Computed values

| Compound | Symmetry | Case | Theory | Remark | Result |
|---|---|---|---|---|---|
| amorphous phase of InGaZnO$_4$ | - | reaction Zn-O + CH3OH → Zn-OCH3 + H-O of one molecule with one Zn-O bond, at one 1.99 Å bond picked for a low product, with the attacked Zn bonded to 5 O, and the leaving O to 1 Ga, 2 Zn and 1 In at angles of 88°, 104° and 137° to the bond | r²SCAN+rVV10 | this method missed its lab check on reaction energies; a learned potential made the glass; other bonds change too; the search is unsure in glasses with a metal; the molecule splits at another bond first; the attacked bond doesn't fully break | Gibbs free energy of reaction at 25 °C with each gas at 1 bar 0.73 eV; Gibbs free energy of reaction at 400 °C with each gas at 1 bar 1.48 eV; Gibbs free energy of reaction at 900 °C with each gas at 1 bar 2.45 eV |
| substitutional Mg_Hf defect at the (100) 180° domain wall of Pca2_1 HfO$_2$ | - | with the tetragonal pattern kept and the polar layers in register, charge -2, defect at (0, 0, 0) of the non-polar parent's cell, one defect per 51 Å² of wall | PBEsol on r²SCAN+rVV10 geometries | not checked against measurements; the fixed cell favours places midway through a step; uncorrected for its images' field, which can attract the wall | E$_b$ to the domain wall (positive if attractive) 0.021 eV |
| monoclinic ZrO2 | P21/c | Fe on Zr's site, net spin 6 μB at charge +2 and 5 μB at charge +1 | HISS | such values missed their lab check | vertical emission energy for radiative electron capture at charge state +2 3.87 eV |
| a regular Si-Si bond with added H and F near the interface of SiO2 on Si0.75Ge0.25(001) strained to Si | - | 1.6 Å into the Si0.75Ge0.25 from interface 1 | hybrid DFT (HSE06) | one site in one model; this method missed its lab check | 73Ge isotropic hyperfine interaction at the main spin-bearing atom, charge state +1 -90.4 MHz |
| prereaction complex for the ligand exchange ScH$_2$Cl(g) + AlH$_3$(g) → ScH$_3$(g) + AlH$_2$Cl(g) | - | singlet | ωB97X-D3(BJ) | - | entropy change from the isolated reactants at 298 K and 1 bar -138.7 J/(mol K); Sc···Al separation in the additional bonding contact between the reactants 2.84 angstrom; order of the additional scandium-aluminum bond between the two reacting species from Mayer analysis 0.37; H···Al separation in the additional bonding contact between the reactants 1.71 angstrom; order of the additional hydrogen-aluminum bond between the two reacting species from Mayer analysis 0.50; sum of Hirshfeld atomic charges Σq over the fragment from reactant 1 0.05 e |
| NO adsorbed on the (0001) surface of ruthenium precovered with 1.3 dmpd per nm² | - | 1.59 nm² cell, dmpd: 2,4-dimethylpentadienyl | rev-vdW-DF2 | - | q$_{ads}$ (Bader) -0.73 e; adsorption-induced work function shift Δφ 0.18 eV; highest harmonic vibrational frequency of the adsorbate 1356 cm⁻¹ |
| zinc-blende boron nitride | - | hydrogen interstitial, net spin 1 μB at charge 0 and 0 μB at charge -1, in a metastable form at charge 0 | DFT (r2SCAN) | such energies were too low in their lab check | vertical emission energy for radiative electron capture at charge state 0 0.76 eV; vertical optical ionization energy, electron to the conduction band, initial charge state -1 3.48 eV; photon energy of vertical emission on hole capture at charge -1, if radiative 1.52 eV; vertical hole photoionization energy of the defect in charge state 0 4.23 eV |
| clean Al(111) surface | - | W atom (in F4W; bonded to 4 F, and to Al of the surface) of the adsorbed product of the step WF5* → WF4* + F* (earlier: WF6 dissociates at its bond to F), coverage 0.91 per nm² | PBEsol ΔSCF on r²SCAN+rVV10 geometries | not checked against measurements; not fully relaxed in its magnetic state; may be in another magnetic state; the product may have lower forms; less sure for a transition metal in a compound | W 4f7/2 BE shift from W with 6 bonded F neighbors in WF$_6$ vapor (WF of the adsorbate-free surface added) -9.01 eV |
| amorphous oxide of In and Zn in the atomic ratio 1:5 | - | Zn atom (bonded to 4 O; 3.92 Å from the defect) at interstitial H (charge -1; as H on metal; nearest metals In at 1.8 Å, Zn at 2.7 Å, In at 2.8 Å, Zn at 2.9 Å and Zn at 2.9 Å) | LAK on r²SCAN geometries | such values missed their lab check; a learned potential made the glass; usually not the lowest form at this charge; includes a lasting rearrangement of the glass | ⁶⁷Zn quadrupolar coupling constant C_Q -20.4 MHz |
| bare MgO(100) surface | - | reaction Mg* + 2 HCl(g) + en(g) → Mg vacancy holding 2 H + MgCl2(en)(g) (en = ethylenediamine) at a top Mg atom (originally bonded to 5 O), 1.41 nm² cell | rev-vdW-DF2//r²SCAN+rVV10 | not checked against measurements | overall ΔE per removed atom -1.07 eV |
| AlN(0001) surface with three F atoms per four surface Al atoms | - | C atom (bonded to 3 H and C; C-C 1.57 Å) of intact adsorbed ZnEt2, coverage 1.00 per nm² | r²SCAN+rVV10 | the slab has an unscreened polarization field; at best metastable, as a reacted form is lower; a bond of the surface opens | minimum C–H bond length 1.09 angstrom; C-H bond length (max) 1.10 angstrom; z − z(top heavy atom of the adsorbate-free surface) 1.9 angstrom |
| Mg at the coincidence interface of Ru(0001) with β-Si3N4(0001) | - | most stable site, one solute atom per 1.58 nm², matched at 25:3 surface cells, rotated by 30°, Si3N4 strained by 2.6% and 2.6% | DFT (r2SCAN) | an idealized interface, with no sites tried inside the Si3N4 | Hirshfeld spin moment of the Mg solute 0.00 Bohr magnetons |
| C in place of one Al atom in the top plane of the Al-terminated NiAl(100) surface | - | C relaxes off the site | RPBE on rescaled rev-vdW-DF2 geometries | the same calculation in rev-vdW-DF2 missed its lab check on pure metals; the clean slab may be magnetic | substitution energy of C for Al (C referenced to gas-phase CH$_4$ minus 2 H$_2$, Al to solid Al) 2.91 eV |
| InP | F-43m | ordered alloy with Bi on 1 of 8 P sites, neutral In8P7Bi cell of symmetry F-43m, in tension along [111], other stresses relaxed | DFT (r2SCAN) | - | tensile Cauchy stress σ at a strain of 15% 10.6 GPa; tensile Cauchy stress σ at a strain of 16.2% 10.6 GPa; tensile Cauchy stress σ at a strain of 17.5% 10.2 GPa |
| amorphous phase of In-Ga-Zn-O with 2:3:1 cation stoichiometry | - | 12 O atoms (those within 4 Å of the defect) at an O vacancy (charge +2; the missing O was bonded to 2 In and 2 Ga; nearest metals Ga at 2.4 Å, In at 2.5 Å, Ga at 2.6 Å, In at 2.9 Å and In at 3.6 Å) | DFT (r2SCAN) | not checked against measurements; a learned potential made the glass; without the cell's charged background, about 0.2 eV higher per unit of positive charge | average initial-state O 1s BE shift vs. the same atoms in the defect-free cell 0.39 eV |
| bare (010) surface of β-Ga$_2$O$_3$ | - | etch step *Ga + *OH + HCl(g) → *Ga-Cl + H2O(g) (HCl turning OH into H2O; once the site has reacted with 1 HCl), 1.37 nm² cell | rev-vdW-DF2//r²SCAN+rVV10 | not checked against measurements; a barrierless path may exist; a higher saddle may lie on the way; includes a rearrangement after desorption; the surface is metastable, as it has a lower form | overall reaction barrier, taken as the greatest climb from any state to a later one on the energy profile including desorption 1.24 eV |
| H$_2$F$_3$⁻ attack on the Si-O bond of Si(OH)$_2$-O in the Si(OH)$_2$O(SiH$_2$O)$_3$ ring, a cluster model of SiO$_2$, in water | - | 3 further explicit waters, etchant at 1 mol/L, associative path | r²SCAN-D4/SMD//B3LYP-D4 | this method missed its lab check | reactant-complex free energy at 25 °C, referenced to the free reactants 3.2 kJ mol⁻¹; activation free energy ΔG‡ from the isolated reactants to TS1 at 25 °C (H transfer with formation of the Si-F bond) 31.1 kJ mol⁻¹; Gibbs free energy of the intermediate (adduct) relative to the separated reactants at 25 °C 26.7 kJ mol⁻¹; G(TS2) − G(separated reactants) for Si–O bond breaking with H transfer at 25 °C 27.2 kJ mol⁻¹; G$_{rel}$ of the product complex (25 °C, reference: infinitely separated reactants) -6.0 kJ mol⁻¹ |
| monoclinic HfO2 | P21/c | C on O's site next to W on Hf's site, charge -1, spin 1/2, on the O site with 4 Hf at a mean 2.20 Å, about C1 symmetry, nucleus: Hf with 7 O at 2.04 to 2.27 Å, 3.43 Å from the atom with the most spin | PBEsol on HSE06 geometries | - | spin-up minus spin-down electron count in the atom's Voronoi cell 0.006 electrons |
| reaction of adsorbed N$_2$H$_4$ with adsorbed F to give adsorbed NH$_2$NH and adsorbed HF on Rh(111) pre-covered with 9.9 F atoms per nm² | - | 1.01 nm² cell | r²SCAN+rVV10//rev-vdW-DF2 | the same calculation in rev-vdW-DF2 missed its lab check on clean surfaces' barriers; the slab's lower magnetic state isn't used; it binds differently on the clean surface | coverage-induced shift of the transition-state energy from its clean-surface value, both relative to the gas phase -0.89 eV |
| amorphous oxide of In and Zn in the atomic ratio 1:1 | - | In atom (bonded to 6 O; 3.60 Å from the defect) at an O vacancy holding two H (charge 0; as two H on metals; the missing O was bonded to 2 In and 2 Zn; nearest metals Zn at 2.0 Å, In at 2.1 Å, Zn at 2.5 Å, In at 2.7 Å and In at 3.4 Å) | HSE06 on r²SCAN geometries | such values missed their lab check, which had only other elements; a learned potential made the glass; the structure isn't a minimum in HSE06 | ¹¹⁵In C_Q 213 MHz |
| decomposition of Co(CH$_2$CHCH$_2$)(CO)$_3$* to Co(CH$_2$CHCH$_2$)(CO)$_2$* + CO* on CH$_2$CHCH$_2$-covered Co/Si-terminated CoSi(100) at 2.6 CH$_2$CHCH$_2$/nm² | - | 1.56 nm² cell | RPBE//rev-vdW-DF2 | the barrier may be too high, as the path starts above the reactants' lowest state; the reactant is unbound in this method, so this means little | E$_a$ from the adsorbed reactant 0.60 eV |
| amorphous phase of In-Ga-Zn-O with 2:1:3 cation stoichiometry | - | O atom (of those within 4 Å) whose 1s level changes most at an O vacancy holding one H (charge +1) | r²SCAN ΔSCF | not checked against measurements; a learned potential made the glass; without the cell's charged background, about 0.2 eV higher per unit of positive charge; some sites include a lasting rearrangement of the glass | ΔE$_B$(O 1s) relative to the O average in the defect-free film (mean of 21 sites) 0.10 eV; O 1s core-level binding energy shift relative to the O average in the defect-free film (minimum over 21 sites) -0.75 eV; XPS binding-energy shift of O 1s from the oxygen average in the defect-free film (highest value among 21 sites) 0.72 eV |
| the reaction SiH2Cl2* → SiH2Cl* + Cl* on Si-terminated MnP-type RhSi(011) (axes b < a < c) precovered with 12.6 Si per nm² | - | 1.58 nm² cell | RPBE//rev-vdW-DF2 | the search may have missed a lower arrangement of the layer; the reactant is unbound in this method, so this means little | E$_a$ from the adsorbed reactant 0.78 eV |
| Mo$_2$C (dimolybdenum carbide) | Pbcn, no. 60 | Ir impurity, rich limits set by the pure elements or spontaneous vacancies, ignoring other compounds | optB86b-vdW on r²SCAN geometries | not checked against measurements; a lower, disordered structure isn't counted; this route is in doubt | activation energy for interstitial diffusion at equilibrium under Mo-rich conditions, referenced to the most stable site 4.97 eV; activation energy for interstitial diffusion at equilibrium under C-rich conditions, referenced to the most stable site 5.25 eV |